Simulation summary

## wurtzite gallium mononitride (P63mc), B–As complex (B_Ga–As_N), spin state with total moment 0 μB for defect charge +2 and 1 μB for defect charge +1
HISS results
remark: one vibration describes it poorly; such values missed their lab check
mean number of phonons emitted (Huang–Rhys factor) on relaxing in charge state +2 from the charge +1 geometry: 25
ħΩ (charge +2, +2/+1 configuration coordinate): 36 meV
mean number of phonons emitted (Huang–Rhys factor) on relaxing in charge state +1 from the charge +2 geometry: 52
ħΩ (charge +1, +2/+1 configuration coordinate): 42 meV
emission FWHM at 0 K for electron capture in charge state +2: 0.47 eV

## InGaZnO4 (P2/m), Hf on In's site next to a vacancy of Ga, with its cations ordered, on the In site with 6 O neighbours at a mean 2.19 Å, net spin 3 μB at charge +3 and 2 μB at charge +2
r2SCAN meta-GGA results
remark: the same atoms are lower as another defect; the spin is unsure; one charge would lose its carrier to a band; one vibration describes it poorly; such values missed their lab check
mean number of phonons emitted (Huang–Rhys factor) on relaxing in charge state +3 from the charge +2 geometry: 21
ħΩ (charge +3, +3/+2 configuration coordinate): 19 meV
ħΩ (charge +2, +3/+2 configuration coordinate): 18 meV

## wurtzite aluminium nitride, interstitial O (O_i), total magnetization (μB): 1 for q = -1, 0 for q = -2, metastable minimum for q = -2
r2SCAN meta-GGA results
remark: one charge is never the lowest (negative U); one vibration describes it poorly; such values missed their lab check
mean number of phonons emitted (Huang–Rhys factor) on relaxing in charge state -1 from the charge -2 geometry: 31
ħΩ (charge -1, -1/-2 configuration coordinate): 41 meV
mean number of phonons emitted (Huang–Rhys factor) on relaxing in charge state -2 from the charge -1 geometry: 36
ħΩ (charge -2, -1/-2 configuration coordinate): 44 meV
full width at half maximum of the emission band at 0 K for hole capture at charge -2: 0.46 eV

## alpha-Al2O3 (R-3c), interstitial Fe, net spin 1 μB at charge -1 and 2 μB at charge -2
DD-r2SCAN results
remark: one charge is never the lowest (negative U); the spin is unsure; a lower electronic state was found; one vibration describes it poorly; such values missed their lab check
mean number of phonons emitted (Huang–Rhys factor) on relaxing in charge state -1 from the charge -2 geometry: 33
ħΩ (charge -1, -1/-2 configuration coordinate): 38 meV
ħΩ (charge -2, -1/-2 configuration coordinate): 44 meV

## B4 zinc monoxide, Ir-for-Zn substitution (Ir_Zn), spin state with total moment 2 μB for defect charge +1 and 3 μB for defect charge 0
HSE06 hybrid DFT results
remark: a lower electronic state was found; one vibration describes it poorly; such values missed their lab check
mean number of phonons emitted (Huang–Rhys factor) on relaxing in charge state +1 from the charge 0 geometry: 40
ħΩ (charge +1, +1/0 configuration coordinate): 35 meV
ħΩ (charge 0, +1/0 configuration coordinate): 32 meV
full width at half maximum of the emission band at 0 K for hole capture at charge 0: 0.31 eV

## hexagonal lanthanum sesquioxide (P-3m1), N-for-O substitution (N_O), total magnetization (μB): 1 for q = +6, 0 for q = +5, metastable minimum for q = +5
r2SCAN meta-GGA results
remark: it has rearranged away from the named sites; one charge is never the lowest (negative U); an unsure charge correction; one charge would lose its carrier to a band; one vibration describes it poorly; from an extrapolated curve; such values missed their lab check
mean number of phonons emitted (Huang–Rhys factor) on relaxing in charge state +6 from the charge +5 geometry: 40

## 4H-carborundum, H–As complex (H_i–As_Si), k-type Si site, M = 0 μB (q = +2), M = 1 μB (q = +1), metastable structure at q = +2
HISS results
remark: one charge is never the lowest (negative U); the pair isn't bound at some charges; one vibration describes it poorly; from an extrapolated curve; such values missed their lab check
mean number of phonons emitted (Huang–Rhys factor) on relaxing in charge state +1 from the charge +2 geometry: 21

## HfZrO4 (hafnium zirconate) (Pc), H–W complex (H_i–W_Hf), total magnetization (μB): 2 for q = +1, 1 for q = 0, metastable minimum for q = +1
HSE06 hybrid DFT results
remark: a lower electronic state was found; one vibration describes it poorly; from an extrapolated curve; such values missed their lab check
mean number of phonons emitted (Huang–Rhys factor) on relaxing in charge state 0 from the charge +1 geometry: 25

## cubic scandium sesquioxide (Ia-3), interstitial H (H_i), spin state with total moment 0 μB for defect charge +1 and 1 μB for defect charge 0
DD-r2SCAN results
remark: one charge is never the lowest (negative U); one vibration describes it poorly; from an extrapolated curve; such values missed their lab check
mean number of phonons emitted (Huang–Rhys factor) on relaxing in charge state 0 from the charge +1 geometry: 56